freestanding Hf0.5Zr0.5O2 membrane with (001) faces and 6 cation layers, derived from the monoclinic P21/c polymorph, layered Hf/Zr ordering, 4 adsorbed H2O per face, 27 Å² surface cell by one-shot HSE06 on r2SCAN+rVV10 orbitals and geometries (remark: not checked against measurements; some molecules are loosely bound and turn easily; sensitive to the arrangement of H; the k-mesh can miss a band edge) => ionisation energy (face with the lower vacuum level) 7.49 eV, electron affinity (face with the lower vacuum level) 1.91 eV